Simulation summary

Au1 Li1 Sn2 (101̄0) (space group P3̄m1), 11.3 Å thin film by GGA-PBEsol -> DOS near EF (about ±0.2 eV) 0.397 states/eV per atom
Co1 Ni1 Si4, (112̄0) thin film, around 9 Å thick, {110} surface in the parent cubic setting, substitutional Pt on the outermost Co sites by GGA-PBE -> DOS near EF (about ±0.2 eV) 0.277 states/eV per atom